Simulation summary

formula; case; functional; remark; log10[uptake rate on W(110) / uptake rate on Si₃N₄] at 250 °C; log10[uptake rate on W(110) / uptake rate on Si₃N₄] at 400 °C; log10[uptake rate on W(110) / uptake rate on Si₃N₄] at 550 °C
bare W(110) vs. amorphous Si₃N₄ (4.3 nm⁻² NH₂, 4.3 nm⁻² NH); initial uptake of WF6 with no inhibitor, precursor at 10 Pa; transition-state theory on r2SCAN+rVV10 (no better than guessing on published processes); "this method missed its lab check on sticking probabilities; first steps on ideal surfaces, not a film's selectivity; one patch of a glass that a learned potential made; the slab has a lower form; this approach missed its lab check on selectivity"; 0.2; 0.5; 0.8